## MnFe2 (Cmcm), -2.4% biaxial strain in the (100) plane
r²SCAN results
maximum first-shell Mn–neighbour separation r_max: 2.491 Å
relative change in the (100) interplanar spacing: 1.876 %

## manganese gallium tin silicide (Mn6GaSn2Si3) (Cmmm, #65), at 8 GPa
PBEsol results
maximum first-shell Mn–neighbour separation r_max: 2.782 Å
volume change: -5.953 %